compound; system; method; remark; Et − Ev (0/-1), a-Si₃N₄ [eV]
a Si dangling bond (backed by three N) near the interface of SiO2 on Si3N4; 2.0 Å into the amorphous Si3N4 from interface 1; DFT-r2SCAN; "one site in one model; the same calculation in HSE06 missed its lab check"; 2.21